An In atom (bonded to 6 O; 3.38 Å from the defect) at an O vacancy holding one H (charge +1; as H on metal; the missing O was bonded to 2 In and 2 Zn; nearest metals In at 1.8 Å, In at 2.1 Å, Zn at 2.4 Å, Zn at 2.7 Å and Zn at 2.9 Å) in amorphous oxide with a metal composition of In:Ga:Zn = 5:1:6 was studied in r²SCAN (remark: not checked against measurements; a learned potential made the glass; includes a lasting rearrangement of the glass; without the cell's charged background, about 0.2 eV higher per unit of positive charge; with the core hole its sign may differ), where its initial-state indium 1s core-electron binding energy minus its mean value in the film without defects equals -0.21 eV and its defect-induced initial-state shift in the In 1s binding energy of the same atom equals -0.01 eV. Within r²SCAN, an In atom (bonded to 5 O and 1 H; to 6 O without the defect; 2.14 Å from the defect) at an O vacancy holding one H (charge -1; as H on metal; the missing O was bonded to 3 In and 1 Ga; nearest metals Ga at 1.5 Å, In at 2.4 Å, In at 2.4 Å, In at 2.5 Å and Ga at 3.6 Å) in amorphous indium-gallium oxide (1:1 In:Ga) (remark: not checked against measurements; a learned potential made the glass; it may ionize in a larger cell; metals trap two of the electrons, and in HSE06 such forms are almost never as stable as charge +1; without the cell's charged background, about 0.2 eV higher per unit of positive charge; with the core hole its sign may differ) is found to have an initial-state indium 1s core-electron binding energy minus its mean value in the film without defects of 0.24 eV and a defect-induced initial-state shift in the In 1s binding energy of the same atom of 0.03 eV. An In atom (bonded to 5 O; 2.40 Å from the defect) at interstitial H (charge -1; as a hydroxyl; nearest metals In at 2.4 Å, In at 2.6 Å, Zn at 2.6 Å, Zn at 2.8 Å and Ga at 2.9 Å) in amorphous InGaZnO4 (cooled at 270 K/ps) was studied in r²SCAN (remark: not checked against measurements; a learned potential made the glass; it may ionize in a larger cell; metals trap two of the electrons, and in HSE06 such forms are almost never as stable as charge +1; includes a lasting rearrangement of the glass; without the cell's charged background, about 0.2 eV higher per unit of positive charge; with the core hole its sign may differ), where its initial-state indium 1s core-electron binding energy minus its mean value in the film without defects equals 0.06 eV and its defect-induced initial-state shift in the In 1s binding energy of the same atom equals 0.36 eV. An In atom (bonded to 6 O; 3.06 Å from the defect) at interstitial H (charge -1; as a hydroxyl; nearest metals In at 2.4 Å, Ga at 2.4 Å, In at 2.6 Å, In at 2.6 Å and In at 3.1 Å) in amorphous indium-gallium oxide (2:1 In:Ga) was studied in r²SCAN (remark: not checked against measurements; a learned potential made the glass; metals trap two of the electrons, and in HSE06 such forms are almost never as stable as charge +1; includes a lasting rearrangement of the glass; without the cell's charged background, about 0.2 eV higher per unit of positive charge; with the core hole its sign may differ), where its initial-state indium 1s core-electron binding energy minus its mean value in the film without defects equals -0.21 eV and its defect-induced initial-state shift in the In 1s binding energy of the same atom equals 0.07 eV. Within r²SCAN, an In atom (with a share of the trapped electrons; neighbours O at 2.03, 2.14 and 2.19 Å; nearest metal Ga at 2.53 Å; 3.4 Å from the defect) at interstitial H (charge -1; as a hydroxyl; nearest metals Ga at 2.5 Å, Ga at 2.7 Å, In at 2.7 Å, In at 2.7 Å and Zn at 2.8 Å) in amorphous oxide with a metal composition of In:Ga:Zn = 1:4:1 (remark: not checked against measurements; a learned potential made the glass; metals trap two of the electrons, and in HSE06 such forms are almost never as stable as charge +1; includes a lasting rearrangement of the glass; without the cell's charged background, about 0.2 eV higher per unit of positive charge; with the core hole its sign may differ) is found to have an initial-state indium 1s core-electron binding energy minus its mean value in the film without defects of 0.17 eV and a defect-induced initial-state shift in the In 1s binding energy of the same atom of -0.20 eV. An In atom (bonded to 5 O and 1 H; to 6 O without the defect; 1.90 Å from the defect) at interstitial H (charge -1; as H on metal; nearest metals Zn at 1.7 Å, In at 1.9 Å, In at 2.3 Å, In at 3.1 Å and In at 3.4 Å) in amorphous In-Zn oxide (In:Zn = 5:1) was studied in r²SCAN (remark: not checked against measurements; a learned potential made the glass; usually not the lowest form at this charge; without the cell's charged background, about 0.2 eV higher per unit of positive charge; with the core hole its sign may differ), where its initial-state indium 1s core-electron binding energy minus its mean value in the film without defects equals -0.01 eV and its defect-induced initial-state shift in the In 1s binding energy of the same atom equals -0.19 eV. An In atom (neighbours O at 2.09, 2.11, 2.22, 2.25, 2.27 and 2.47 Å; nearest metal Zn at 3.12 Å; 3.2 Å from the defect) at interstitial H (charge +1; as a hydroxyl; nearest metals In at 2.6 Å, Zn at 2.6 Å, In at 2.6 Å, In at 2.7 Å and In at 3.2 Å) in amorphous indium-zinc oxide (1:1 In:Zn) was studied in r²SCAN (remark: not checked against measurements; a learned potential made the glass; without the cell's charged background, about 0.2 eV higher per unit of positive charge; with the core hole its sign may differ), where its initial-state indium 1s core-electron binding energy minus its mean value in the film without defects equals 0.23 eV and its defect-induced initial-state shift in the In 1s binding energy of the same atom equals 0.75 eV. An In atom (bonded to 5 O and 1 H; to 5 O without the defect; 2.24 Å from the defect) at interstitial H (charge -1; as H on metal; nearest metals In at 1.9 Å, Zn at 2.0 Å, In at 2.2 Å, In at 3.2 Å and In at 3.2 Å) in amorphous In-Zn oxide (In:Zn = 1:2) was studied in r²SCAN (remark: not checked against measurements; a learned potential made the glass; usually not the lowest form at this charge; without the cell's charged background, about 0.2 eV higher per unit of positive charge; with the core hole its sign may differ), where its initial-state indium 1s core-electron binding energy minus its mean value in the film without defects equals -0.32 eV and its defect-induced initial-state shift in the In 1s binding energy of the same atom equals -0.09 eV.